Simulation summary

| Compound | Case | Method | Remark | Segregation energy from the film's middle (negative if favorable) [eV per Ce] |
|---|---|---|---|---|
| a free-standing (001) film of 6 cation layers cut from polar orthorhombic (Pca21) HfO2 | polar axis c, 1×2 cell, with 2 × (OH⁻ added on the positive face and H⁺ added on the negative face), doped with 1 Ce for Hf per 52 Å² cell, dopants in the outermost cation layer at the polarization's positive face | LDA on r2SCAN+rVV10 geometries | the same calculation in r2SCAN+rVV10 missed its lab check; includes a lasting rearrangement of the host with the dopants in the middle | -0.678 |